Relaxed structures from a DFT study of Cu substituting for Si at the coincidence interface of B20 CoSi(001) with O-terminated α-quartz SiO2(0001)

They can include metastable forms and reference structures, such as a clean host or a free molecule. Learned potentials proposed many of the starting structures, and made any amorphous part.

A periodic cell (Co81CuO84Si115, net moment 23.8 μB), relaxed in r2SCAN with the first 53 atoms held:
281
Lattice="8.7644 0 0 -4.3822 17.5288 0 0.4487 0.4788 22.386" pbc="T T T"
Si 4.961 2.106 0.055
Si 5.24 7.024 0.192
Co 1.742 8.999 0.379
Si 0.798 11.449 0.407
Si 0.875 2.585 0.453
Si -3.545 15.672 0.505
Si 0.904 15.664 0.513
Co 1.72 0.313 0.612
Co 6.08 4.742 0.554
Co 1.71 4.808 0.555
Si 0.775 6.864 0.585
Co 6.117 9.206 0.722
Co 1.696 13.531 0.729
Co 6.09 0.322 0.773
Co -2.66 13.545 0.801
Si -0.496 4.602 1.247
Si 8.269 0.207 1.279
Si -0.508 8.976 1.32
Si 3.877 13.313 1.329
Si 3.868 0.141 1.441
Co 3.057 2.437 1.383
Si 3.843 4.599 1.356
Co -1.408 6.84 1.446
Co 3.075 6.915 1.446
Si 3.875 9.056 1.356
Co -1.292 11.284 1.366
Si -0.504 13.457 1.439
Co 7.423 2.461 1.516
Co 2.893 11.208 1.535
Co -1.381 15.606 1.588
Co 3.031 15.618 1.562
Si 5.923 9.866 20.24
Si 1.779 1.91 20.289
Si 1.935 6.838 20.293
Si 1.665 12.05 20.29
Si -2.712 14.77 20.303
Si 1.408 17.558 20.334
Si 5.902 5.007 20.362
O 5.599 11.293 20.96
O 2.257 5.487 21.055
O 2.32 0.68 21.152
O 5.605 1.396 21.216
O 0.958 2.953 21.24
O -2.026 13.551 21.185
O 5.63 6.295 21.336
O 5.339 15.816 21.296
O 1.158 16.252 21.252
O 1.503 8 21.426
O 6.083 8.739 21.401
O 1.635 10.843 21.438
O 1.351 13.187 21.415
O 6.093 3.86 21.544
Si -2.283 12.115 22.076
Co 0.815 1.561 2.699
Si 1.7 3.802 2.693
Si 6.034 3.771 2.68
Co 0.805 5.935 2.73
Co 5.168 5.911 2.715
Si 6.024 8.144 2.742
Si 1.683 8.171 2.712
Co 0.764 10.274 2.667
Co 5.185 1.573 2.754
Co 5.171 10.326 2.794
Si -2.74 12.505 2.767
Si 1.665 12.557 2.798
Co 5.149 14.696 2.809
Si -2.719 16.947 2.782
Si 1.689 16.933 2.803
Co 0.79 14.702 2.852
Si -1.342 5.96 3.531
Si -1.372 10.352 3.533
Si 3.042 1.592 3.559
Si 7.438 1.589 3.569
Co -0.426 3.712 3.641
Co 3.938 3.713 3.624
Si 3.04 5.967 3.55
Co 3.931 8.099 3.644
Si 3.032 10.339 3.585
Si -1.353 14.744 3.645
Si 3.037 14.732 3.628
Co -0.45 8.11 3.67
Co -0.439 12.472 3.683
Co 3.91 12.481 3.71
Co -0.426 16.882 3.707
Co 3.941 16.878 3.705
Co 1.73 0.287 4.928
Co 6.14 0.284 4.937
Co 1.741 4.633 4.888
Co 6.131 4.634 4.861
Si 5.23 6.763 4.947
Co 1.717 9.049 4.893
Co 6.101 9.013 4.9
Co -2.646 13.406 4.926
Si 0.877 2.405 4.969
Si 5.235 2.403 4.96
Si 0.858 6.772 4.955
Si 0.832 11.15 5.009
Si 5.237 11.163 4.991
Co 1.741 13.404 4.968
Si -3.532 15.554 5.028
Si 0.851 15.563 5.047
Si 8.255 0.21 5.847
Co 3.019 2.422 5.846
Co 7.364 2.463 5.808
Si -0.505 4.599 5.755
Si 3.865 4.573 5.765
Co -1.412 6.828 5.79
Co 2.989 6.808 5.812
Si 3.843 8.936 5.784
Si -0.558 9.024 5.828
Co -1.397 11.254 5.755
Si -0.503 13.359 5.846
Si 3.881 13.358 5.842
Co -1.393 15.638 5.845
Si 3.849 0.21 5.853
Co 2.952 11.233 5.866
Co 2.966 15.631 5.869
Co 0.785 1.539 7.106
Co 5.222 1.5 7.082
Si 1.695 3.727 7.144
Co 0.834 5.878 7.081
Co 5.198 5.878 7.066
Co 0.866 10.232 7.109
Co 5.095 10.256 7.089
Si 6.091 3.722 7.213
Si 1.689 8.115 7.161
Si 6.078 8.174 7.169
Si -2.66 12.478 7.242
Co 0.848 14.698 7.167
Co 5.16 14.689 7.161
Si -2.713 16.933 7.239
Si 1.667 12.466 7.386
Si 1.684 16.946 7.352
Si -1.392 14.693 7.839
Si 7.455 5.967 7.947
Si 7.411 1.53 7.982
Co 3.941 3.712 7.968
Co -0.422 3.768 7.959
Si 3.036 5.926 7.951
Co -0.429 8.033 7.957
Si 2.997 10.275 7.98
Co 3.936 12.459 8.011
Si 2.997 14.687 7.962
Si 3.163 1.582 8.054
Co 3.878 8.04 8.054
Cu -1.361 10.48 8.076
Co -0.438 12.723 8.143
Co 3.914 16.919 8.117
Co -0.484 16.836 8.226
Co 6.16 4.7 9.247
Co 1.722 0.437 9.27
Co 1.711 4.61 9.301
Co 6.031 8.934 9.266
Si 0.824 6.77 9.437
Si 5.288 6.782 9.363
Co 1.72 8.913 9.395
Si 5.271 11.077 9.422
Co -2.708 13.412 9.357
Si 0.703 2.425 9.541
Co 0.7 11.137 9.527
Co 1.771 16.007 9.477
Co 5.469 0.863 9.639
Co 1.922 13.387 9.57
Si -2.596 15.753 9.661
Co -0.271 14.651 9.807
Co 7.168 2.665 9.86
Si 4.031 4.705 9.945
Si -0.582 9.206 9.874
Co 4.066 15.051 9.865
Co 2.98 11.052 10.02
Co 3.051 2.491 10.224
Si -0.498 4.702 10.208
Co -1.322 6.956 10.168
Si 3.986 9 10.187
Si 3.259 17.675 10.208
Co 2.959 6.672 10.254
Si -0.989 12.397 10.405
Si -0.818 17.618 10.521
Si 4.098 12.909 10.573
Si 1.665 14.771 11.318
Si 5.718 2.149 11.433
Si 1.892 5.104 11.451
Si 1.563 10.016 11.456
O 3.976 8.014 11.608
O 3.831 17.69 11.774
O 0.207 4.94 11.93
O 4.284 2.819 12.003
O 7.148 6.82 12.021
O -1.28 12.12 12.009
O 0.187 14.873 12.095
O -1.115 17.082 12.076
O 4.309 12.756 12.209
O 0.147 9.965 12.311
O 2.635 14.753 12.633
O 2.527 4.537 12.84
O 2.505 9.732 12.79
O 6.503 1.853 12.851
Si -0.683 5.978 12.968
Si 7.874 0.997 13.125
Si 3.604 8.598 13.103
Si -0.574 11.169 13.118
Si -0.448 16.005 13.091
Si 3.683 13.733 13.328
Si 3.647 3.497 13.359
O 0.344 1.946 13.592
O 0.462 6.832 13.712
O 4.871 9.268 13.807
O 0.488 12.072 13.93
O 0.655 16.797 13.947
O 7.34 4.996 14.009
O 3.007 7.423 14.033
O 4.825 14.647 13.964
O -1.579 10.443 14.122
O -1.43 15.236 14.101
O 2.916 2.346 14.203
O 4.777 4.287 14.154
O 3.161 17.523 14.346
O 2.973 12.836 14.457
Si 1.436 2.028 14.798
Si 1.624 7.063 14.803
Si 6.019 9.642 14.868
Si -2.667 14.627 14.934
Si 6.136 4.558 14.986
Si 1.612 12.247 15.076
Si 1.786 17.072 15.064
O 1.495 0.591 15.504
O -2.402 13.122 15.482
O 6.554 8.275 15.554
O 6.548 3.2 15.74
O 1.846 5.722 15.653
O 1.962 10.821 15.733
O 1.194 8.283 15.763
O 1.084 3.194 15.858
O 2.1 15.703 15.85
O 5.833 5.751 16.025
O 5.475 10.647 16.013
O 5.651 0.716 16.056
O 1.061 13.283 16.194
O -2.996 15.551 16.204
Si 5.854 12.094 16.634
Si 1.424 4.546 16.678
Si 6.102 7.2 16.679
Si 1.472 9.595 16.652
Si -3.023 17.073 16.722
Si 6.001 2.11 16.809
Si 1.479 14.67 16.924
O 4.717 7.7 17.341
O 4.496 12.625 17.325
O 0.091 10.015 17.373
O 4.682 2.7 17.518
O 0.079 4.951 17.476
O 4.339 17.267 17.502
O 0.159 15.334 17.555
O -1.719 17.27 17.649
O 2.679 4.382 17.674
O 2.622 9.296 17.736
O -1.716 11.933 17.725
O 7.272 7.065 17.787
O 7.177 1.872 17.882
O 2.607 14.363 18.042
Si 3.813 8.47 18.431
Si -0.641 10.963 18.447
Si 3.78 3.576 18.536
Si -0.535 5.996 18.549
Si -0.675 16.368 18.484
Si 8.161 0.802 18.593
Si 3.774 13.372 18.558
O 0.699 1.553 19.135
O 0.344 17.441 19.13
O 4.734 9.534 19.228
O 0.459 11.857 19.233
O 4.752 4.631 19.317
O 0.667 6.777 19.267
O 4.909 14.186 19.34
O 3.206 7.409 19.467
O -1.423 10.001 19.486
O 3.057 12.265 19.518
O -1.501 15.441 19.505
O 3.053 2.63 19.589
O 7.311 5.187 19.613
O 2.915 17.57 19.729

A periodic cell (Co81CuO84Si115, net moment 20.9 μB), relaxed in r2SCAN with the first 53 atoms held:
281
Lattice="8.7644 0 0 -4.3822 17.5288 0 0.4487 0.4788 22.386" pbc="T T T"
Si 4.961 2.106 0.055
Si 5.24 7.024 0.192
Co 1.742 8.999 0.379
Si 0.798 11.449 0.407
Si 0.875 2.585 0.453
Si -3.545 15.672 0.505
Si 0.904 15.664 0.513
Co 1.72 0.313 0.612
Co 6.08 4.742 0.554
Co 1.71 4.808 0.555
Si 0.775 6.864 0.585
Co 6.117 9.206 0.722
Co 1.696 13.531 0.729
Co 6.09 0.322 0.773
Co -2.66 13.545 0.801
Si -0.496 4.602 1.247
Si 8.269 0.207 1.279
Si -0.508 8.976 1.32
Si 3.877 13.313 1.329
Si 3.868 0.141 1.441
Co 3.057 2.437 1.383
Si 3.843 4.599 1.356
Co -1.408 6.84 1.446
Co 3.075 6.915 1.446
Si 3.875 9.056 1.356
Co -1.292 11.284 1.366
Si -0.504 13.457 1.439
Co 7.423 2.461 1.516
Co 2.893 11.208 1.535
Co -1.381 15.606 1.588
Co 3.031 15.618 1.562
Si 5.923 9.866 20.24
Si 1.779 1.91 20.289
Si 1.935 6.838 20.293
Si 1.665 12.05 20.29
Si -2.712 14.77 20.303
Si 1.408 17.558 20.334
Si 5.902 5.007 20.362
O 5.599 11.293 20.96
O 2.257 5.487 21.055
O 2.32 0.68 21.152
O 5.605 1.396 21.216
O 0.958 2.953 21.24
O -2.026 13.551 21.185
O 5.63 6.295 21.336
O 5.339 15.816 21.296
O 1.158 16.252 21.252
O 1.503 8 21.426
O 6.083 8.739 21.401
O 1.635 10.843 21.438
O 1.351 13.187 21.415
O 6.093 3.86 21.544
Si -2.283 12.115 22.076
Co 0.813 1.567 2.696
Co 5.179 1.574 2.745
Si 1.7 3.798 2.692
Si 6.03 3.769 2.683
Co 0.801 5.922 2.733
Co 5.169 5.912 2.718
Si 6.024 8.147 2.745
Si 1.685 8.168 2.71
Co 0.768 10.271 2.67
Co 5.172 10.329 2.791
Si -2.739 12.507 2.773
Si 1.653 12.555 2.796
Co 5.145 14.694 2.797
Si -2.724 16.945 2.775
Si 1.687 16.933 2.809
Co 0.787 14.711 2.85
Si -1.342 5.959 3.541
Si -1.37 10.341 3.536
Si 3.037 1.59 3.555
Si 7.433 1.577 3.565
Co -0.427 3.712 3.644
Co 3.929 3.71 3.624
Si 3.04 5.969 3.554
Co -0.439 8.099 3.639
Co 3.926 8.099 3.647
Si 3.03 10.337 3.585
Si -1.365 14.727 3.641
Si 3.033 14.731 3.629
Co -0.455 12.463 3.669
Co 3.906 12.475 3.707
Co -0.437 16.872 3.712
Co 3.945 16.882 3.677
Co 1.725 0.287 4.924
Co 6.116 0.289 4.941
Co 1.736 4.634 4.881
Co 6.126 4.619 4.855
Si 5.242 6.762 4.947
Co 1.71 9.042 4.896
Co 6.091 9.011 4.902
Co -2.677 13.406 4.937
Si 0.875 2.411 4.96
Si 5.225 2.401 4.956
Si 0.849 6.761 4.964
Si 0.827 11.154 4.984
Si 5.237 11.161 4.988
Co 1.72 13.391 4.953
Si -3.553 15.55 5.015
Si 0.842 15.554 5.062
Si 8.236 0.186 5.827
Co 2.999 2.421 5.842
Co 7.361 2.461 5.81
Si -0.512 4.607 5.763
Si 3.86 4.575 5.766
Co -1.385 6.807 5.813
Co 2.985 6.824 5.807
Si -0.548 8.965 5.776
Si 3.849 8.954 5.783
Co -1.393 11.21 5.837
Si -0.517 13.357 5.809
Si 3.851 13.366 5.83
Co -1.413 15.629 5.844
Si 3.836 0.203 5.852
Co 2.933 11.23 5.869
Co 2.968 15.609 5.868
Co 0.764 1.536 7.077
Co 5.201 1.489 7.075
Co 0.825 5.879 7.112
Co 5.182 5.895 7.062
Si 6.043 8.122 7.118
Co 0.806 10.229 7.095
Co 5.128 10.283 7.099
Si 1.69 3.73 7.168
Si 6.068 3.728 7.19
Si 1.68 8.107 7.175
Si -2.744 12.526 7.19
Co 0.803 14.673 7.192
Co 5.144 14.702 7.16
Si -2.729 16.935 7.234
Si 1.646 16.92 7.334
Si 1.64 12.48 7.39
Si -1.407 14.639 7.828
Si 7.387 1.486 7.948
Co -0.462 3.734 7.931
Si 3.055 5.957 7.942
Co 3.941 3.698 7.95
Si 7.478 5.949 8.048
Co -0.459 8.081 7.99
Co 3.893 8.085 8.048
Si 2.984 10.281 7.969
Si -1.291 10.406 7.992
Co 3.901 12.46 8.001
Co -0.557 12.562 8.03
Si 2.968 14.68 7.951
Si 3.152 1.577 8.061
Co 3.892 16.901 8.097
Co -0.534 16.803 8.24
Co 6.092 4.665 9.204
Co 6.113 9.061 9.161
Co 1.672 0.46 9.263
Co 1.836 4.647 9.279
Si 5.296 6.791 9.322
Si 0.827 6.744 9.438
Co 1.706 8.927 9.398
Co -2.74 13.389 9.356
Si 0.689 2.511 9.535
Si 5.212 11.119 9.458
Co 0.655 11.156 9.523
Co 1.742 15.991 9.458
Co 5.4 0.836 9.631
Co 1.936 13.389 9.584
Si -2.605 15.753 9.611
Co 7.076 2.604 9.783
Co -0.264 14.533 9.777
Co 4.056 15.058 9.848
Si 4.028 4.72 9.95
Si -0.546 9.217 10.005
Co 2.945 11.078 10.011
Co 3.037 2.481 10.219
Cu -0.457 4.685 10.195
Co 2.994 6.735 10.225
Si 4 9.039 10.163
Si 3.206 17.67 10.184
Co -1.38 7.129 10.269
Si -1.054 12.373 10.419
Si -0.884 17.634 10.53
Si 4.059 12.923 10.604
Si 1.664 14.779 11.322
Si 5.691 2.136 11.411
Si 1.888 5.168 11.457
Si 1.625 10.045 11.472
O 4.045 8.081 11.597
O 3.815 17.706 11.739
O 4.267 2.777 12.004
O -1.311 12.1 12.033
O 0.348 5.046 12.097
O 7.182 6.824 12.055
O 0.188 14.889 12.085
O -1.166 17.065 12.071
O 4.315 12.801 12.233
O 0.178 9.987 12.293
O 2.632 14.786 12.639
O 6.522 1.889 12.811
O 2.688 4.65 12.784
O 2.531 9.744 12.822
Si -0.611 6.026 13.021
Si 7.876 1.014 13.097
Si 3.644 8.616 13.105
Si -0.556 11.171 13.128
Si -0.458 16.013 13.084
Si 3.688 3.531 13.347
Si 3.683 13.778 13.347
O 0.35 1.949 13.575
O 0.418 7 13.8
O 4.912 9.279 13.813
O 0.511 12.087 13.916
O 0.638 16.831 13.926
O 3.029 7.435 14.016
O 4.823 14.694 13.983
O 4.856 4.258 14.14
O 7.392 5.059 14.068
O -1.416 15.23 14.105
O 2.896 2.426 14.199
O -1.522 10.422 14.153
O 3.148 17.541 14.316
O 2.977 12.879 14.477
Si 1.43 2.058 14.79
Si 1.654 7.101 14.822
Si 6.05 9.644 14.886
Si -2.662 14.647 14.944
Si 6.179 4.58 15.005
Si 1.774 17.101 15.044
Si 1.615 12.275 15.082
O 1.515 0.617 15.495
O -2.408 13.139 15.485
O 1.854 5.715 15.61
O 6.564 8.278 15.582
O 1.969 10.855 15.749
O 6.593 3.227 15.772
O 1.303 8.29 15.846
O 2.082 15.732 15.835
O 1.055 3.204 15.866
O 5.652 0.751 16.035
O 5.81 5.759 16.045
O 5.492 10.661 16.014
O 1.043 13.311 16.187
O -2.973 15.578 16.212
Si 5.854 12.109 16.639
Si 1.415 4.567 16.662
Si 6.077 7.208 16.697
Si 1.495 9.638 16.689
Si -3.016 17.105 16.717
Si 6.004 2.133 16.811
Si 1.472 14.697 16.915
O 4.679 7.73 17.321
O 4.49 12.633 17.323
O 0.086 10.038 17.366
O 4.674 2.725 17.502
O 0.072 5 17.451
O 4.336 17.294 17.482
O 0.154 15.357 17.553
O 2.662 4.399 17.672
O -1.722 11.953 17.735
O -1.725 17.299 17.662
O 7.227 7.076 17.829
O 2.622 9.385 17.808
O 7.153 1.873 17.908
O 2.608 14.381 18.024
Si 3.8 8.491 18.438
Si -0.647 10.977 18.449
Si 3.769 3.59 18.528
Si -0.684 16.384 18.487
Si 8.153 0.805 18.595
Si -0.548 6.009 18.553
Si 3.768 13.386 18.552
O 0.691 1.552 19.143
O 0.338 17.451 19.136
O 4.74 9.532 19.234
O 0.456 11.865 19.237
O 4.745 4.636 19.321
O 0.657 6.782 19.279
O 4.906 14.193 19.339
O 3.197 7.412 19.457
O -1.424 10.008 19.486
O 3.051 12.281 19.513
O -1.505 15.446 19.502
O 3.045 2.634 19.577
O 7.314 5.175 19.614
O 2.915 17.557 19.727

A periodic cell (Co81CuO84Si115, net moment 24.8 μB), relaxed in r2SCAN with the first 53 atoms held:
281
Lattice="8.7644 0 0 -4.3822 17.5288 0 0.4487 0.4788 22.386" pbc="T T T"
Si 4.961 2.106 0.055
Si 5.24 7.024 0.192
Co 1.742 8.999 0.379
Si 0.798 11.449 0.407
Si 0.875 2.585 0.453
Si -3.545 15.672 0.505
Si 0.904 15.664 0.513
Co 1.72 0.313 0.612
Co 6.08 4.742 0.554
Co 1.71 4.808 0.555
Si 0.775 6.864 0.585
Co 6.117 9.206 0.722
Co 1.696 13.531 0.729
Co 6.09 0.322 0.773
Co -2.66 13.545 0.801
Si -0.496 4.602 1.247
Si 8.269 0.207 1.279
Si -0.508 8.976 1.32
Si 3.877 13.313 1.329
Si 3.868 0.141 1.441
Co 3.057 2.437 1.383
Si 3.843 4.599 1.356
Co -1.408 6.84 1.446
Co 3.075 6.915 1.446
Si 3.875 9.056 1.356
Co -1.292 11.284 1.366
Si -0.504 13.457 1.439
Co 7.423 2.461 1.516
Co 2.893 11.208 1.535
Co -1.381 15.606 1.588
Co 3.031 15.618 1.562
Si 5.923 9.866 20.24
Si 1.779 1.91 20.289
Si 1.935 6.838 20.293
Si 1.665 12.05 20.29
Si -2.712 14.77 20.303
Si 1.408 17.558 20.334
Si 5.902 5.007 20.362
O 5.599 11.293 20.96
O 2.257 5.487 21.055
O 2.32 0.68 21.152
O 5.605 1.396 21.216
O 0.958 2.953 21.24
O -2.026 13.551 21.185
O 5.63 6.295 21.336
O 5.339 15.816 21.296
O 1.158 16.252 21.252
O 1.503 8 21.426
O 6.083 8.739 21.401
O 1.635 10.843 21.438
O 1.351 13.187 21.415
O 6.093 3.86 21.544
Si -2.283 12.115 22.076
Co 0.81 1.559 2.7
Si 1.7 3.8 2.692
Si 6.03 3.77 2.681
Co 0.807 5.928 2.728
Co 5.169 5.914 2.716
Si 6.027 8.148 2.742
Si 1.684 8.174 2.706
Co 0.772 10.274 2.668
Co 5.179 1.57 2.758
Co 5.169 10.331 2.79
Si -2.744 12.512 2.771
Si 1.652 12.557 2.794
Co 5.147 14.711 2.797
Si -2.724 16.944 2.784
Si 1.678 16.927 2.805
Co 0.784 14.71 2.855
Si -1.34 5.96 3.533
Si -1.366 10.346 3.523
Si 3.034 1.592 3.562
Si 7.43 1.591 3.569
Co -0.423 3.713 3.639
Co 3.928 3.715 3.619
Si 3.04 5.971 3.551
Co -0.443 8.107 3.633
Co 3.933 8.102 3.647
Si 3.024 10.338 3.581
Si -1.365 14.733 3.65
Si 3.035 14.729 3.62
Co -0.448 12.469 3.681
Co 3.888 12.477 3.701
Co -0.439 16.874 3.721
Co 3.928 16.877 3.709
Co 1.727 0.28 4.929
Co 6.13 0.278 4.935
Co 1.733 4.64 4.884
Co 6.124 4.625 4.853
Si 0.855 6.772 4.946
Si 5.231 6.757 4.946
Co 1.708 9.049 4.903
Co 6.091 9.032 4.901
Co -2.67 13.402 4.93
Si 0.87 2.406 4.967
Si 5.225 2.411 4.958
Si 0.827 11.157 4.98
Si 5.227 11.169 4.977
Co 1.734 13.421 4.971
Si -3.524 15.559 5.017
Si 0.832 15.558 5.067
Si 8.254 0.228 5.834
Co 3.002 2.437 5.839
Co 7.354 2.475 5.803
Si -0.511 4.613 5.754
Si 3.863 4.585 5.76
Co -1.392 6.824 5.785
Co 2.985 6.827 5.812
Si -0.542 8.97 5.766
Si 3.837 8.953 5.78
Co -1.406 11.189 5.845
Si -0.536 13.368 5.818
Si 3.865 13.355 5.822
Si 3.832 0.208 5.862
Co 2.933 11.231 5.863
Co -1.405 15.63 5.899
Co 2.956 15.644 5.898
Co 5.192 1.519 7.069
Co 0.756 1.556 7.103
Si 1.683 3.756 7.135
Co 0.822 5.913 7.096
Co 5.179 5.895 7.081
Si 6.04 8.12 7.123
Co 0.8 10.254 7.097
Co 5.132 10.26 7.082
Co 5.129 14.69 7.133
Si 6.074 3.739 7.213
Si 1.683 8.127 7.175
Si -2.737 12.53 7.161
Co 0.823 14.649 7.194
Si -2.726 16.919 7.305
Si 1.655 16.951 7.338
Si 1.672 12.485 7.413
Si -1.422 14.67 7.943
Si 3.138 1.604 8.036
Si 7.367 1.576 7.968
Co 3.923 3.734 7.964
Co -0.431 3.799 7.956
Si 3.029 5.954 7.953
Si 7.452 5.999 7.95
Co -0.459 8.106 7.965
Si 2.992 10.297 7.972
Si -1.289 10.376 8.014
Co 3.929 12.432 7.982
Co -0.551 12.504 7.963
Si 3.035 14.695 7.983
Co 3.884 8.082 8.069
Co 3.892 16.943 8.091
Co -0.467 16.825 8.211
Co 6.166 4.727 9.246
Co 6.113 9.044 9.182
Co 1.68 0.513 9.272
Co 1.704 4.643 9.298
Co -2.741 13.293 9.302
Si 5.298 6.819 9.355
Co 1.721 8.971 9.388
Si 5.219 11.102 9.446
Si 0.711 2.481 9.535
Si 0.815 6.826 9.467
Co 1.719 15.949 9.49
Co 5.692 0.704 9.627
Co 0.617 11.235 9.574
Co 2.083 13.422 9.585
Co -0.154 14.284 9.784
Cu -2.264 15.726 9.797
Co 7.206 2.682 9.873
Si 4.038 4.734 9.936
Co 4.157 15.272 9.871
Si -0.532 9.128 10.039
Co 2.954 11.127 10.013
Si 8.091 0.372 10.228
Co 3.049 2.514 10.219
Si -0.503 4.743 10.211
Co 2.964 6.711 10.24
Co -1.331 6.996 10.154
Si 3.993 9.064 10.165
Si -1.196 12.281 10.475
Si -0.774 17.581 10.457
Si 4.155 13.014 10.565
Si 5.76 2.088 11.411
Si 1.905 5.129 11.445
Si 1.682 14.704 11.359
Si 1.622 10.06 11.462
O 4.026 8.085 11.584
O 0.22 4.964 11.927
O 3.955 17.709 11.862
O 4.301 2.751 11.967
O 7.116 6.794 12.028
O -1.048 17.055 12.03
O -1.411 12.009 12.092
O 0.215 14.807 12.127
O 4.347 12.813 12.199
O 0.174 9.952 12.289
O 2.672 14.783 12.65
O 6.522 1.828 12.849
O 2.567 4.521 12.803
O 2.536 9.758 12.811
Si -0.677 5.997 12.969
Si 3.644 8.625 13.095
Si -0.567 11.117 13.148
Si -0.42 15.984 13.074
Si 7.905 1.017 13.18
Si 3.684 3.47 13.317
Si 3.709 13.75 13.342
O 0.34 2.003 13.656
O 0.487 6.861 13.682
O 4.918 9.283 13.799
O 0.505 12.062 13.897
O 0.68 16.778 13.936
O 7.385 5.022 14.048
O 3.037 7.437 14.007
O 4.83 14.662 14.01
O 4.829 4.266 14.086
O -1.422 15.24 14.088
O 2.941 2.35 14.194
O -1.475 10.35 14.209
O 2.982 12.828 14.441
O 3.175 17.543 14.395
Si 1.471 2.043 14.822
Si 1.649 7.077 14.778
Si 6.048 9.611 14.896
Si -2.641 14.631 14.948
Si 6.153 4.545 14.973
Si 1.615 12.252 15.059
Si 1.786 17.074 15.072
O 1.524 0.593 15.505
O -2.384 13.118 15.484
O 1.856 5.732 15.628
O 6.535 8.228 15.572
O 6.552 3.18 15.725
O 1.222 8.292 15.745
O 1.956 10.835 15.739
O 1.145 3.194 15.901
O 2.107 15.71 15.864
O 5.804 5.711 16.032
O 5.494 10.639 16.014
O 5.621 0.713 16.056
O 1.053 13.297 16.162
O -2.949 15.554 16.223
Si 1.478 9.598 16.649
Si 5.867 12.089 16.635
Si 1.449 4.574 16.681
Si 6.076 7.156 16.693
Si -3.005 17.081 16.727
Si 5.992 2.105 16.803
Si 1.477 14.668 16.92
O 4.694 7.671 17.346
O 4.509 12.618 17.327
O 0.095 9.998 17.378
O 4.678 2.715 17.509
O 0.093 4.967 17.468
O 4.35 17.27 17.497
O 0.158 15.33 17.558
O 2.698 4.438 17.689
O 2.63 9.303 17.732
O -1.704 11.928 17.725
O -1.712 17.286 17.666
O 7.245 7.038 17.803
O 7.168 1.861 17.875
O 2.603 14.34 18.033
Si 3.811 8.468 18.432
Si -0.634 10.954 18.448
Si 3.78 3.589 18.533
Si -0.673 16.369 18.487
Si 8.16 0.799 18.589
Si -0.535 5.988 18.555
Si 3.778 13.363 18.557
O 0.692 1.554 19.14
O 0.346 17.441 19.131
O 4.744 9.53 19.218
O 0.466 11.854 19.228
O 4.755 4.634 19.319
O 0.663 6.779 19.27
O 4.907 14.186 19.34
O 3.204 7.418 19.475
O -1.419 10.001 19.493
O 3.061 12.261 19.522
O -1.5 15.441 19.506
O 3.044 2.635 19.574
O 7.32 5.171 19.622
O 2.914 17.566 19.726
